Computed values

WSi2, step along [3-31] on the (110) surface, C11b structure, unreconstructed, one layer high, from the vicinal (4 3 -3) surface with terraces 7.9 Å wide, mean over the Si atoms with 9 neighbours within 3.13 Å by PBEsol => displacement Δz from the ideal bulk site along the outward normal of the vicinal surface 0.16 Å, average bond length change relative to bulk 1.1 %
amorphous InGaZnO4 of low density (4.75 g/cm³), O atom (bonded to 1 In, 1 Ga and 1 Zn; 2.72 Å from the defect) at interstitial H (charge -1; as a hydroxyl; nearest metals Ga at 2.4 Å, Zn at 2.6 Å, In at 2.8 Å, Zn at 3.3 Å and Zn at 3.4 Å) by r2SCAN (remark: not checked against measurements; a learned potential made the glass; metals trap two of the electrons, and in HSE06 such forms are almost never as stable as charge +1; includes a lasting rearrangement of the glass; without the cell's charged background, about 0.2 eV higher per unit of positive charge; with the core hole its sign may differ) => initial-state contribution to the O 1s binding energy shift from the average over O atoms in the defect-free film -0.02 eV, defect-induced initial-state shift in the O 1s binding energy of the same atom -0.39 eV
α-Al$_2$O$_3$ (R$\bar{3}$c), (Mg$_\text{Al}$ + H$_\text{i}$) complex, charge -1, spin 1/2, about C3 symmetry, nucleus: Al with 6 O at 1.88 to 1.97 Å and 1 H at 1.91 Å, 1.91 Å from the atom with the most spin by DD-PBE0 on HSE06 geometries (remark: this charge is never the stable one; the isotropic part lacks core polarization) => isotropic component of the aluminum-27 hyperfine interaction -30.3 MHz, b(²⁷Al) = (A$_∥$ − A$_{iso}$)/2 3.20 MHz
the Ru vacancy on hcp Ru(10-10), in a larger cell of 165 sites, ideal cut, lowest-energy termination by RPBE (remark: the same calculation in r2SCAN missed its lab check on pure metals' adatoms) => migration barrier parallel to [010] 1.44 eV, barrier height for migration crosswise to [010] 1.44 eV
HNMe2 adsorbed on α-cristobalite SiO2(101) with 2.4 OSiMe3 and 2.4 OH per nm², 0.61 intact molecules per nm² by r2SCAN+rVV10 (remark: distant slab atoms move, so it may depend on the cell's size; one of several forms of this termination) => d$_{min}$(H···N) for O-H···N hydrogen bonds donated by the surface 1.60 Å, largest adsorption-induced change in C-N bond length 0.013 Å
amorphous multicomponent oxide with In, Ga and Zn cations in a mole ratio of 2:1:2, Zn atom (neighbours O at 1.98, 2.00 and 2.12 Å; H at 1.60 Å; nearest metal Ga at 2.85 Å; 1.6 Å from the defect) at an O vacancy holding one H (charge +1; as H on metal; the missing O was bonded to 2 In, 1 Ga and 1 Zn; nearest metals Zn at 1.9 Å, In at 2.2 Å, Ga at 2.4 Å, In at 2.6 Å and Zn at 3.1 Å) by LAK ΔSCF on r2SCAN geometries (remark: not checked against measurements; a learned potential made the glass; without the cell's charged background, about 0.2 eV higher per unit of positive charge) => XPS chemical shift ΔE$_b$ of the Zn 2p level relative to its mean in the defect-free film 0.65 eV
Si-doped t-Hf$_{0.5}$Zr$_{0.5}$O$_2$ (P42/nmc, 9.38% Si on cation sites), stress-free, Zr$_{15}$Hf$_{14}$Si$_3$O$_{64}$ SQS supercell, one configuration by PBEsol (remark: not checked against measurements; the tetragonal cell is distorted, and is tetragonal only on average; the cell is held, and may deform if free) => mean optical dielectric constant 5.17
clean Rh(111), surface Rh atom (bonded to H and 9 Rh, and to Se of the adsorbate; 0.1 Å above the adsorbate-free surface's top heavy atom; one of 2 alike) beside reacted H2Se (split into Se (on Rh) and 2 × H (on Rh)), 1.01 nm⁻² coverage by PBEsol ΔSCF on r2SCAN+rVV10 geometries (remark: its lab check passed, but had no case like this; other products may be lower) => Fermi-referenced Rh 3d5/2 XPS binding energy calibrated to a single measured peak 307.04 eV, XPS chemical shift of Rh 3d5/2 from the substrate component -0.17 eV
(001) face of silicon (2×1 structure, rest of the surface covered with H), band of the rock of AsH2 bonded to Ge (one mode per cell) at the reacting site after the step AsH3(g) → AsH2* + H* (at the two atoms of one dimer (bare Ge and bare Ge)), simulation cell of 2.4 nm² by rev-vdW-DF2 (remark: not checked against measurements; the product may have lower forms) => infrared band strength per cell for out-of-plane polarisation 0.3 km/mol
o-HfO$_2$ (Pca2$_1$), (F$_\text{O}$ + Va$_\text{Hf}$) complex, global-minimum configuration found for each charge state by HSE06 (remark: not checked against measurements) => relaxation volume in charge state -1 with the Fermi level at the valence band maximum 4.9 Å3, relaxation volume in charge state -1 with the Fermi level at the conduction band minimum 3.5 Å3, ∂E^f/∂ε$_{biax}$, (001) plane, tensile ε > 0, q = -1, E$_F$ = VBM 1 meV/%, strain sensitivity of the charged-state formation energy at the VBM, q = -1, uniaxial tensile stress along [100], signed per unit tensile strain 64 meV/%
GeH$_4$ on mixed F/NH-terminated β-Si$_3$N$_4$(0001), 6.0 F and 6.0 NH per nm², 0.67 intact molecules per nm² by rev-vdW-DF2//r2SCAN+rVV10 (remark: not checked against measurements) => adsorption energy (negative if bound) -0.22 eV
bare Ir(111), Si atom (in Cl3Si; bonded to 3 Cl, and to Ir of the surface) of reacted SiCl4 (split into Cl3Si (on Ir) and Cl (on Ir)), coverage 0.98 per nm² by r2SCAN+rVV10 (remark: other products may be lower) => shortest Si-Cl bond distance 2.06 Å, longest Si-Cl bond distance 2.18 Å, d(Si–Ir_surf) 2.27 Å, perpendicular height above the outermost heavy atom of the adsorbate-free substrate 2.3 Å
V_O containing one H in amorphous In_3Ga_1Zn_1O_x, charge: +1, H–Ga bond: 1.86 Å, H–In bond: 2.29 Å, nearest O to H: 2.54 Å by r2SCAN (remark: a learned potential made the glass; this method's wavenumbers just missed their lab check) => frequency of the highest harmonic H mode 1050 1/cm, H Bader charge -0.55 e
sinoite (Si$_2$N$_2$O), Va$_\text{Si}$, spin-polarized, total moment 0 μB at charge state -2 and 1 μB at charge state -3, not the lowest-energy structure but a metastable one at charge state -3 by r2SCAN (remark: a lower electronic state was found; other motions may carry the capture; the carrier changes its orbital on the way; one vibration describes it poorly; such barriers missed their lab check, and real ones can be far lower) => Marcus-theory energy barrier to hole capture, initial charge -3 0.02 eV
SiH$_3$Cl adsorbed on the Cp-precovered, Ni/Si-terminated NiSi(111) surface (1.9 Cp/nm²), A = 1.54 nm² by RPBE//rev-vdW-DF2 (remark: the same calculation in rev-vdW-DF2 missed its lab check on clean surfaces; an adsorbed state may be short-lived) => adsorption energy E$_{ads}$ (negative = bound) 0.09 eV